Compound & Symmetry & Theory & Cell volume per atom [Å³/atom] \\
\hline
SnFe$_2$SrO$_6$ & P4/mmm & PBE & 11.3 \\